DFT results

At the r²SCAN level, the (110) face of Ni₄PtCo₄ in #139 (10.6-Å-thick slab) shows a magnetic moment per atom of 1.24 Bohr magnetons per atom.